Simulation summary

compound  symmetry  system  functional  remark  result
amorphous InGaZnO_x (In/Ga/Zn molar ratio 10/1/1)  -  O atom (bonded to 2 In and 1 Zn; 3.23 Å from the defect) at an O vacancy with one H 2.5 Å away (charge -1; as H on metal; the missing O was bonded to 2 In and 1 Ga; the metals nearest to the vacant site are In at 1.4 Å, Ga at 1.6 Å, In at 2.2 Å, In at 3.2 Å and In at 3.5 Å)  DFT-r2SCAN  such values missed their lab check; a learned potential made the glass; metals trap two of the electrons, and in HSE06 such forms are almost never as stable as charge +1  nuclear quadrupole coupling constant C_Q of ¹⁷O 4.15 MHz; asymmetry parameter η of the electric field gradient tensor 0.39
β-phase Si3N4 (0001) surface functionalized with NH2 at 6.0 groups/nm² and NH at 6.0 groups/nm²  -  etch step (*N)SiF3 + CHF3(g) → *N(CHF2) + SiF4(g) (CHF3 breaking the last Si-N back bond; once the site has reacted with 2 HF), cell area 1.50 nm²  transition-state theory on HSE06-D3(BJ)//r2SCAN+rVV10 with a ωB97M-V cluster correction  r2SCAN+rVV10 missed its lab check on barriers  log10 of the reaction rate per free site in s⁻¹ from the gas phase at 1 Torr and 25 °C -55.5; log10 of the reaction rate per free site in s⁻¹ from the gas phase at 1 Torr and 250 °C -31.4; log10 of the reaction rate per free site in s⁻¹ from the gas phase at 1 Torr and 600 °C -18.3; log base 10 of the per-second reaction rate constant of the adsorbed species at 25 °C -49.7; log base 10 of the per-second reaction rate constant of the adsorbed species at 250 °C -23.7; log base 10 of the per-second reaction rate constant of the adsorbed species at 600 °C -9.9
interstitial H in non-crystalline In-Si oxide of metal ratio In:Si = 5:1  -  -1 charge, hydroxyl H on an O linked to In at 2.15, 2.19 Å, next O at 1.71 Å from H  DFT-r2SCAN  a learned potential made the glass; this method's wavenumbers just missed their lab check  harmonic O–H bond-stretching wavenumber 3472 cm-1; O–H bond length 0.977 Å; Bader charge of the hydrogen atom 0.59 e
rutile GeO2  P42/mnm  Fe on Ge's site, charge 0, spin 1, about D2h symmetry, nucleus: O with 3 Ge at 1.87 to 1.91 Å, 3.35 Å from the atom with the most spin, mean of 4 alike  DFT-HSE06  -  ¹⁷O principal hyperfine coupling constant (smallest in magnitude) 0.25 MHz; ¹⁷O HFC principal value Aii (second largest in magnitude) 0.34 MHz; largest-magnitude principal value of the ¹⁷O hyperfine tensor -0.52 MHz; core spin-polarisation contribution to A_iso(¹⁷O) 0.03 MHz
WC  P-6m2  dissolved Ge, rich limits set by the pure elements or spontaneous vacancies, ignoring other compounds  RPBE on r2SCAN geometries  the same calculation in r2SCAN missed its lab check  activation energy for W-vacancy-mediated diffusion at equilibrium under W-rich conditions, referenced to the most stable site 9.71 eV; activation energy for C-vacancy-mediated diffusion at equilibrium under W-rich conditions, referenced to the most stable site 5.28 eV; activation energy for W-vacancy-mediated diffusion at equilibrium under C-rich conditions, referenced to the most stable site 8.49 eV; activation energy for C-vacancy-mediated diffusion at equilibrium under C-rich conditions, referenced to the most stable site 5.68 eV
C on Si's site with added H near the interface of nitrided SiO2 on the polar faces of 4H-SiC  -  interface 1 of nitrided SiO2 on Si-face 4H-SiC (0001), 0.7 Å into the 4H-SiC  DFT-HSE06  one site in one model; the passivant doesn't stay bonded at the defect; its depth differs with its charge  net spin moment, q = +3 0.00 Bohr magnetons; largest atomic Hirshfeld spin population, on C, charge state +3 0.23 Bohr magnetons
Pd  Fm-3m  in shear on (111) along [-1-12], other stresses relaxed  DFT-r2SCAN  a lower, probably false magnetic state was set aside  E_strain at shear strain γ = 1.4% 0.3 meV atom⁻¹; E_strain at shear strain γ = 3.5% 1.8 meV atom⁻¹; E_strain at shear strain γ = 7% 7.4 meV atom⁻¹
wurtzite GaN  P63mc  Fe on Ga's site next to Li on Ga's site, charge +1, spin 3, about Cs symmetry  PBEsol on HSE06 geometries  may be spin-contaminated; not a gapped ground state in this method  sum of Fe atomic spin populations 3.20 electrons; sum of Ga atomic spin populations 0.18 electrons; sum of Li atomic spin populations 0.05 electrons; sum of N atomic spin populations 2.58 electrons
ordered In0.5Al0.5P  P-4m2  nitrogen at the phosphorus position  DFT-r2SCAN  -  nitrogen Bader net charge at a total defect charge of 0 -2.01 e; nitrogen Bader net charge at a total defect charge of -2 -2.14 e
B-tantalum pentoxide  -  bromine at the oxygen position, 4e Wyckoff site, 2 Ta neighbours, mean distance 1.91 Å  DD-RSH-CAM  a further charge may be stable; this method missed its lab check  most positive stable charge state 7 e
the aqueous cleavage of the Al-O bond of Al(OH)2(H2O)-OSi(OH)3 (a cluster model of a silicate of Al) by HF with H3O⁺  -  3 further explicit waters, etchant at 1 mol/L, its parts already together, a path on which the metal first binds the new group  PBE0-D3(BJ)/SMD//B3LYP-D4  this method missed its lab check; includes the metal's uptake of water; the metal may hold too few waters; forms with a further bridge, which can be much lower, were left out  G(reactant complex) − G(separated reactants) at 25 °C -54.1 kJ/mol; G(TS3, Al-O breaking) − ΣG(isolated reactants) at 25 °C -26.1 kJ/mol
5 TiF4(g) + 16 Si2Cl6(g) → Ti5Si3(s) + 19 SiCl4(g) + 10 SiCl2F2(g)  -  -  ωB97M-V with measured sublimation enthalpies and rev-vdW-DF2's formation energy of the solid  this method missed its lab check  ΔH_298K for the reaction -11.19 eV
Sn(NMe2)4 adsorbed on hydroxylated β-Ga2O3(010), with 5.8 terminal OH and 5.8 bridging OH per nm²  -  coverage 0.73 per nm², intact  RPBE-D3//r2SCAN+rVV10  not checked against measurements  adsorption energy, defined as E(adsorbate/surface) − E(surface) − E(free adsorbate) -1.20 eV
amorphous SiO2 with fluorine, reconstructed  -  one impact of a neutral 25 eV H atom, incidence: normal, impact parameters: 0.56 Å (F, 1.4 Å deep) and 0.92 Å (Si, 2.3 Å deep), slab temperature: 0 K, depth origin: topmost host atom, positive downward  r2SCAN molecular dynamics  one trajectory, not a mean; a learned potential made the glass  r(projectile–nearest atom) at t = 0.1 fs 2.85 Å; r(projectile–nearest atom) at t = 1 fs 2.23 Å; r(projectile–nearest atom) at t = 2 fs 1.63 Å; r(projectile–nearest atom) at t = 2.9 fs 1.07 Å; r(projectile–nearest atom) at t = 3.9 fs 0.68 Å; r(projectile–nearest atom) at t = 5.1 fs 1.02 Å
reaction Al(dmap)(CH3)2* → Al(CH3)2* + dmap* on Al/Cu-terminated η2-CuAl(001) (axes b < c < a)  -  dmap: 1-dimethylamino-2-propoxide  r2SCAN+rVV10//rev-vdW-DF2  the same calculation in rev-vdW-DF2 missed its lab check; the barrier may be too low, as DFT didn't follow the whole path  activation energy (Ea) relative to the adsorbed reactant state 1.21 eV; ETS − E(gas-phase reactant) -0.94 eV
4-atom Al cluster on TiN(111) capped by 1 ML NH occupying the N sites of the following layer  -  not reacted with the substrate  DFT-PBEsol  the same calculation in r2SCAN+rVV10 missed its lab check; rests on an intact structure that is metastable against reacting with the surface; an idealized termination  ΔE(upright or heaped − flat-lying) -0.25 eV
ZnSe (zinc selenide)  -  arsenic at the selenium position, charge -1, atom: Zn with 1 As at 2.36 Å and 3 Se at 2.49 Å, 2.4 Å from the defect  DFT-r2SCAN  -  ground-state Bader charge of Zn 0.70 e; defect-induced change in the Bader charge on zinc -0.10 e
polar orthorhombic (Pca21) Hf0.5Zr0.5O2 with La on 6.25% of the cation sites and W on 3.12% of the cation sites  -  stress-free, one quasi-random Zr15Hf14La2WO64 cell  r2SCAN+rVV10  -  effective CN of W 6.0; mean interatomic distance from W to its bonded neighbors 1.958 Å; effective CN of O 3.3; mean interatomic distance from O to its bonded neighbors 2.134 Å
reaction RhCp(CO)2* + H* → Rh(CO)2* + CpH* on Rh(100)  -  -  optB88-vdW//rev-vdW-DF2  this method puts whole depositions too far uphill; an adsorbate's ring lies on the surface, and has nearly left its metal  ΔE of reaction with adsorbates at infinite separation -0.20 eV
N(CH3)2 elimination from surface-bound Al(N(CH3)2)3F, giving adsorbed Al(N(CH3)2)2F and adsorbed N(CH3)2, on Al-terminated D023 ZrAl3(110)  -  -  rev-vdW-DF2  this method missed its lab check  activation energy (Ea) relative to the adsorbed reactant state 0.34 eV
W (tungsten)  Im-3m  random distribution of Re on the W sublattice, concentration of 25.0 per 100 host sites, no thermal vibrations, isotropic average  LDA + Kubo-Greenwood on PBEsol geometries  spin-orbit coupling, which is left out, would probably raise it  residual electrical resistivity 11.5 micro-ohm cm; residual resistivity per unit defect concentration 0.46 μΩ cm per % of sites
H3PO4-mediated Si–O bond cleavage of Si(OH)3-OH in water  -  microsolvated by 6 extra waters, 1 mol/L etchant, associative route, not the most favorable path found  r2SCAN-D4/SMD//B3LYP-D4  this method missed its lab check  maximum Gibbs energy rise from the reactants or any minimum to a later transition state at 25 °C 64.1 kJ/mol
C  Fd-3m  Li on C's site, charge +1, spin 1, about C3v symmetry, nucleus: C with 4 C at 1.52 to 1.56 Å and 1 Li at 2.06 Å, 1.52 Å from the atom with the most spin, mean of 3 alike  r2SCAN on HSE06 geometries  may be spin-contaminated  atomic spin population (Voronoi partitioning) 0.004 electrons
gas-phase reaction AlCl3(py) → AlCl3 + pyridine  -  py: pyridine  a collision-limit estimate on CCSD(T)//PBE0-D3(BJ)  not checked against measurements  upper limit of log10 k∞ (k∞ in s⁻¹) at 200 °C -0.4; upper limit of log10 k∞ (k∞ in s⁻¹) at 300 °C 2.9